When Mo3Ta4 (#12) (-0.5% biaxial strain in the (001) plane) is calculated with DFT-r2SCAN, the atomic volume is 16.8 Å^3/atom.
We ran PET-OMat-S (machine-learned potential) on CuPd6Pt (#123) and found that its atomic volume is 14.9 Å^3/atom.